Calculated properties

compound & symmetry & system & theory & result \\
\hline
NaLuRuH$_{6}$ & F$\bar{4}$3m, No. 216 & yttrium substitutional on lutetium, 1-in-4 replacement & r²SCAN0 & calculated largest E$_{g}$ near the Fermi energy 5.051 eV; calculated energy gap between occupied and unoccupied states 5.051 eV \\
ScHfSn & P4/nmm, No. 129 & - & PET-OMat-S (machine-learned potential) & Voigt–Reuss–Hill shear modulus 33.18 GPa; aggregate Young's modulus Y (VRH) 87.08 GPa; elastic stiffness c11 95.69 GPa; elastic stiffness c12 69.27 GPa; elastic stiffness c13 52.24 GPa; elastic stiffness c33 166.5 GPa \\
(10$\bar{1}$0)-oriented TaWCo$_{4}$ surface & P$\bar{3}$m1, No. 164 & 4.0 Å slab & EV93 & magnetic moment 0.5 μ_B/atom \\
Mg$_{2}$CdZn$_{2}$Se$_{5}$ & I$\bar{4}$m2, No. 119 & neutral selenium monovacancy (next to 2 Cd and 2 Zn), pure-element reservoirs, 30-atom supercell & r2SCAN & ΔE$_{f}$ 3.1 eV \\